Within HSE, V_O+H near the interface of the HfO2/SiO2/Si(001) stack (model 2) (0.8 Å into the amorphous SiO2 from interface 1, the upper (001) face of Si against SiO2) (remark: one site in one model; not checked against measurements) is found to have a H binding energy (positive if bound) relative to interstitial H 2.7 Å into amorphous SiO2, Fermi level at the VBM of Si of -1.16 eV and an energy gained by binding H, relative to interstitial H 2.7 Å into a-SiO2, for EF at the centre of the Si gap of -1.16 eV.